TiRhCoGe (R3m), +0.8% biaxial strain in the (0001) plane
functional: GGA-PBEsol
remark: doubtful
electron effective mass: 3.80 m_e